glassy WO$_{3}$, reaction W-O + H2O → W-OH + H-O of one molecule with one W-O bond, product state for one 2.06 Å W–O bond chosen for a low-energy transition state, attacked W bonded to 6 O, leaving O bonded to 2 W with a bond angle of 105°; r2SCAN+rVV10 (remark: a learned potential made the glass; other bonds change too; its cells are open ones, with large voids; the molecule falls apart with no barrier); leaving-group distance d(W–O_lg) at the attacked W 3.44 Å; distance between the attacked W and the O of the molecule 1.96 Å; d(O_molecule–H_transferred) 1.45 Å; distance of the transferred hydrogen atom from the leaving oxygen atom 1.03 Å